With r2SCAN+D3(BJ), we obtain for ordered LiBSe0.5S1.5 (C2) (remark: doubtful: it includes the strain energy of another functional's geometry) an energy of mixing from LiBSe2 and LiBS2 in the I-42d structure of 2.268 meV/atom.